Computed values

At the DFT-r2SCAN level, GaCoMn$_{2}$ (Imm2, #44) shows a logarithmic volume derivative of the magnetic moment of 0.69 and a bulk modulus (K) of 115 GPa.
At the r2SCAN+U level, VTi$_{2}$Sr$_{3}$O$_{8}$ (P-3m1, #164) shows an electron band mass of 0.66 m_0.
At the DFT-HSE06 level, Cd$_{3}$NaRb$_{4}$F$_{12}$ (Im-3m, #229) shows a calculated single-spin-channel band gap of 6.40 eV.
According to DFT-r2SCAN, NbTiZr (C2/m, #12) has an atomic volume of 19.6 Å^3/atom.
According to r2SCAN+rVV10, ULa$_{2}$Cs$_{2}$S$_{6}$ (C2/m, #12) has an electron band mass of 7.00 m_0.
At the DFT-r2SCAN level, CoZr$_{3}$Ge$_{3}$ (C2/m, #12) shows a mean Zr Bader volume of 15.1 Å³, a mean Co Bader volume of 14.8 Å³ and a mean Ge Bader volume of 20.6 Å³.
According to DFT-r2SCAN, Mg$_{5}$Y$_{6}$Ge (Cmmm, #65) has a hyperbolic bandwidth of 0.00 eV and an average interband ε₂ between 800 and 2500 nm of 26.
At the r2SCAN+U level, PuAgNa$_{2}$I$_{6}$ (R3, #146) shows an on-site magnetic moment m_Pu of 4.93 μB.
At the DFT-r2SCAN level, In$_{3}$IrLa$_{8}$ (P6$_{3}$mc, #186) shows a Bader partial charge averaged over La sites of 1.00 e, a Bader partial charge averaged over Ir sites of -2.49 e and a Bader partial charge averaged over In sites of -1.85 e.
At the DFT-r2SCAN level, Pu$_{3}$O$_{4}$Te (P4/mmm, #123) shows a magnetization M of 1.75 Bohr magnetons per atom.
At the DFT-r2SCAN level, ThPd6Pb (P4/mmm) shows a ΔH$_{f}$ of -0.64 eV/atom.
According to DFT-r2SCAN, CuRh$_{2}$Sc$_{3}$ (P4/mmm, #123) has a principal component of the electric field gradient at the rhodium site of 1.50 ×10²¹ V/m², a η of the EFG at Rh of 0.00, a principal component of the electric field gradient at the copper site of 0.83 ×10²¹ V/m², a η of the EFG at Cu of 0.00, an absolute value of the nuclear quadrupole coupling constant of copper of 4.43 MHz and a maximum copper nuclear quadrupole resonance (NQR) frequency of 2.22 MHz.
At the r2SCAN shifted to the HSE06 gap level, WAgCa$_{2}$O$_{6}$ (P1, #1) shows a n(0) of 2.42, an ion-clamped dielectric constant of 5.84, a refractive index at 589 nm of 1.99, a double refraction at long wavelengths of 0.454, a birefringence at a wavelength of 589 nm of 1.009 and a direct absorption onset at α = 1 μm⁻¹ of 1.91 eV.
At the DFT-r2SCAN level, Ni$_{2}$TiMg (P4/mmm, #123) (remark: metallic, and in good metals electrons carry most of the heat) shows a K/μ of 2.21, a longitudinal wave velocity of 5.67 km/s, a v$_{t}$ of 3.01 km/s, a v$_{m}$ of 3.37 km/s, a Θ$_{D}$ of 418 K and an amorphous limit of the lattice thermal conductivity of 1.1 W/m-K.
At the DFT-r2SCAN level, Al$_{4}$Sc$_{3}$Y (Pmma, #51) (remark: metallic, and in good metals electrons carry most of the heat) shows a K/μ of 1.56, a longitudinal wave velocity of 6.46 km/s, a v$_{t}$ of 3.80 km/s, a v$_{m}$ of 4.21 km/s, a Θ$_{D}$ of 459 K and an amorphous limit of the lattice thermal conductivity of 1.1 W/m-K.
At the DFT-r2SCAN level, Zr2N2Te (P63/mmc) shows a K$_{0}$ of 140 GPa.
According to r2SCAN+U, CoLiF$_{6}$ (P-1, #2) has a calculated band-gap energy of 1.20 eV.
According to r2SCAN+rVV10, NH$_{4}$PbI$_{3}$ (Pnma, #62) has an electron effective mass along the b axis of 0.22 m_0, an effective mass of electrons along the crystallographic a axis of 0.75 m_0 and a c-axis electron effective mass of 15 m_0.
According to DFT-r2SCAN, ZnCuPt$_{2}$Hf$_{2}$ (Ibam, #72) has a number of electrons in occupied 3d states per Zn atom of 10 and a DOS-weighted average of E − E$_{F}$ over occupied Zn 3d states of -7.55 eV.
At the DFT-HSE06 level, Rh$_{2}$Sr$_{3}$Sb$_{4}$ (C2/m, #12) shows a bandgap calculated with spin–orbit coupling (SOC) of 0.00 eV.
According to DFT-r2SCAN, Cr$_{6}$CN (P-1, #2) has a number of electrons in occupied 3d states per Cr atom of 4.9, a DOS-weighted average of E − E$_{F}$ over occupied Cr 3d states of -2.34 eV, a number of electrons in occupied 2p states per C atom of 3.4, a DOS-weighted average of E − E$_{F}$ over occupied C 2p states of -4.71 eV, a number of electrons in occupied 2p states per N atom of 4.2 and a DOS-weighted average of E − E$_{F}$ over occupied N 2p states of -6.31 eV.
At the r2SCAN shifted to the HSE06 gap level, GaCuAc$_{2}$O$_{6}$ (P4/mmm, #123) shows a calculated energy difference ΔE (absorption onset minus band gap) of 0.30 eV, a direct absorption onset at α = 10 μm⁻¹ of 2.27 eV, an absorption coefficient at 589 nm from direct transitions of 0.00 per μm and an ideal solar cell efficiency η (thickness L = 0.5 μm, direct absorption) of 14.6 %.
At the DFT-r2SCAN level, ordered Pd$_{3}$In$_{0.5}$Al$_{0.5}$ (P4/mmm, #123) (remark: metallic, and in good metals electrons carry most of the heat) shows a K/μ of 3.97, a longitudinal wave velocity of 4.62 km/s, a v$_{t}$ of 2.01 km/s, a v$_{m}$ of 2.27 km/s, a Θ$_{D}$ of 272 K and an amorphous limit of the lattice thermal conductivity of 0.78 W/m-K.
At the r2SCAN+U+rVV10 level, FeCs$_{2}$I$_{4}$ (P2$_{1}$/m, #11) shows a d$_{NN}$(Fe–I) of 2.64 Å and a d$_{NN}$(Cs–I) of 3.76 Å.
According to DFT-r2SCAN, GaCuTiSi (P4/nmm, #129) has a reflectance dip wavelength of 630 nm and a dip reflectivity R$_{dip}$ of 46 %.
At the r2SCAN shifted to the HSE06 gap level, TiGa$_{2}$O$_{5}$ (Cmcm, #63) shows a direct absorption onset at α = 1 μm⁻¹ of 5.03 eV, a calculated energy difference ΔE (absorption onset minus band gap) of 0.39 eV, a direct absorption onset at α = 10 μm⁻¹ of 5.14 eV, an absorption coefficient at 589 nm from direct transitions of 0.00 per μm and an ideal solar cell efficiency η (thickness L = 0.5 μm, direct absorption) of 0.0 %.
At the r2SCAN shifted to the HSE06 gap + spin-orbit coupling level, ZnMgPbF$_{6}$ (P-31c, #163) shows a direct absorption onset at α = 1 μm⁻¹ of 5.85 eV, a calculated energy difference ΔE (absorption onset minus band gap) of 0.12 eV, a direct absorption onset at α = 10 μm⁻¹ of 5.98 eV, an absorption coefficient at 589 nm from direct transitions of 0.00 per μm and an ideal solar cell efficiency η (thickness L = 0.5 μm, direct absorption) of 0.0 %.
According to r2SCAN+U+rVV10, FeCa$_{3}$Cl$_{8}$ (C222, #21) has a convex hull distance ΔE$_{hull}$ of 46 meV atom⁻¹ and a crystal density of 2.30 g/cm^3.
At the r2SCAN+rVV10 level, C10H4F2I2N2 (C2/c) shows a d$_{NN}$(C–H) of 1.08 Å, a d$_{NN}$(C–N) of 1.31 Å, a d$_{NN}$(C–F) of 1.34 Å, a d$_{NN}$(C–C) of 1.38 Å and a d$_{NN}$(C–I) of 2.09 Å.
According to DFT-r2SCAN, Nb6OsPt (Pm-3) has an ε″ (interband, 0.5 eV) of 98, an ε″ (interband, 0.75 eV) of 75, an ε″ (interband, 1 eV) of 64, an ε″ (interband, 1.25 eV) of 52, an ε″ (interband, 1.5 eV) of 49 and an ε″ (interband, 2 eV) of 37.
At the DFT-HSE06 level, UBa$_{2}$Tl$_{3}$S$_{6}$ (C2/m, #12) shows a calculated direct band gap of 2.35 eV.
At the DFT-r2SCAN level, Al$_{5}$CuPtBa (Imm2, #44) shows an average interband ε₂ between 800 and 2500 nm of 29.